DFT results

At the DFT-r2SCAN level, GaN (P63mc, #186) (wurtzite structure, in shear on (10-10) along [0001], other stresses relaxed) shows a length of the most stretched Ga–N bond at 0% shear strain of 1.949 Å, a length of the most stretched Ga–N bond at 1.4% shear strain of 1.951 Å, a length of the most stretched Ga–N bond at 3.5% shear strain of 1.957 Å, a length of the most stretched Ga–N bond at 7% shear strain of 1.967 Å, a length of the most stretched Ga–N bond at 10.5% shear strain of 1.979 Å and a length of the most stretched Ga–N bond at 14% shear strain of 1.996 Å.